Calculated properties

Task: estimate the rVV10 result for a neutral Se vacancy (site 4 of 4) in Zr5S2Se8 [C2/m] (30-atom cell, from the pure elements).
Answer: formation energy 3.07 eV

Q: What does BLYP+D3 give for neutral H at an interstitial site in tetragonal In3GaN4 [I-42m] (32-atom cell, from the pure elements) (remark: doubtful: it includes the strain energy of another functional's geometry)?
A: The formation energy is 1.32 eV.

Task: estimate the r2SCAN result for a neutral vacancy on the O sublattice (site 1 of 5) in orthorhombic Y3VO7 [C222_1] (44-atom cell, from the pure elements).
Answer: formation energy 5.37 eV

Q: What does HSE06 give for a neutral vacancy on the Ir sublattice (site 2 of 3) in orthorhombic TaIr5 [Cmmm] (36-atom cell, Ta-rich) (remark: doubtful: it includes the strain energy of another functional's geometry)?
A: The formation energy is 2.15 eV.

Q: What does LAK give for a neutral Ta antisite on the Ti site in tetragonal Ti2TaSn [P4/mmm] (32-atom cell, from the pure elements) (remark: doubtful: it includes the strain energy of another functional's geometry)?
A: The formation energy is 0.35 eV.

Q: What does MACE-MPA-0 (machine-learned potential) give for a neutral Cd interstitial in K2CdAsH [P21/m] (30-atom cell, from the pure elements)?
A: The formation energy is 1.45 eV.

Q: What does optB88-vdW give for a neutral vacancy on the C sublattice (next to 4 Si) in orthorhombic carborundum [Amm2] (48-atom cell, C-rich) (remark: doubtful: it includes the strain energy of another functional's geometry)?
A: The formation energy is 1.57 eV.

Task: estimate the r2SCAN+rVV10 result for a neutral B interstitial in CsCl-type CaPd [Pm-3m] (32-atom cell, Ca-rich).
Answer: formation energy 1.52 eV

Task: estimate the r2SCAN result for a neutral vacancy on the Cu sublattice in tetragonal HfPt6Cu [P4/mmm] (32-atom cell, from the pure elements).
Answer: formation energy 1.06 eV

Task: estimate the PBEsol result for a neutral Nb antisite on the Cr site in cubic Nb2CrMn [Fm-3m] (32-atom cell, from the pure elements).
Answer: formation energy 0.50 eV

Q: What does MACE-MPA-0 (machine-learned potential) give for a neutral Sn vacancy in a sheet of SnZnTe2 (36-atom cell, from the pure elements)?
A: The formation energy is 0.73 eV.

Task: estimate the PBEsol result for a neutral vacancy on the O sublattice in rhombohedral MgB2GeO6 [R-3] (40-atom cell, from the pure elements).
Answer: formation energy 5.60 eV